First-principles data

We ran transition-state theory on r2SCAN+rVV10 on the reaction Si-N + NH3 → Si-NH2 + H-N of one molecule with one Si-N bond in amorphous Si2N2O (at one 1.72 Å bond picked as typical, with the attacked Si bonded to 4 N, and the leaving N to 3 Si at angles of 118° and 128° to the bond) (remark: not checked against measurements; a learned potential made the glass; the attacked bond doesn't fully break; no tunnelling or back reaction) and found that its log₁₀ A (pre-exponential factor A in s⁻¹, with zero-point correction, 25 °C) is 15.4, its base-10 logarithm of the unimolecular rate constant in s⁻¹ for reaction of the pre-reactive complex at 400 °C is -0.7, its reaction rate per bond at 400 °C in equilibrium with a gas reservoir at 1 bar (log10 of the value in s⁻¹) is -15.7, its log₁₀ A (pre-exponential factor A in s⁻¹, with zero-point correction, 400 °C) is 14.1, its base-10 logarithm of the unimolecular rate constant in s⁻¹ for reaction of the pre-reactive complex at 900 °C is 5.2 and its reaction rate per bond at 900 °C in equilibrium with a gas reservoir at 1 bar (log10 of the value in s⁻¹) is -6.9.